First-principles data

formula	space group	case	functional	remark	ionisation energy [eV]
(0001)-oriented corundum-type Ga<sub>2</sub>O<sub>3</sub> surface	-	11.2 Å thin film	DFT (PBE)	-	6.96
InGaO3	R-3	(0001) surface, 9.5 Å film	DFT (PBEsol)	-	6.38
Sb2OTe2	C2/m	sheet, 1 layer	PBE+D3(BJ)	-	4.54
skippenite (Bi<sub>2</sub>Se<sub>2</sub>Te)	R-3m	ultrathin sheet, 1L	r²SCAN+D3(BJ)	-	6.16
(11-20)-oriented rhombohedral InGaSbAs surface	R3m	6.5 Å thin film	DFT-LDA	-	4.95
(010)-oriented orthorhombic P<sub>2</sub>Te<sub>3</sub> surface	Pnma	5.8 Å thin film	DFT (PBE)	-	4.78
orthorhombic In<sub>2</sub>PBr	Pmn2<sub>1</sub>	ultrathin sheet, 2-layer	HSE06@PBE	doubtful: the k-points may have missed a band edge, or a crossing of bands	5.94
(11-20)-oriented trigonal SrMg<sub>2</sub>N<sub>2</sub> surface	P-3m1	5.5 Å thin film	PBE+D3(BJ)	-	2.65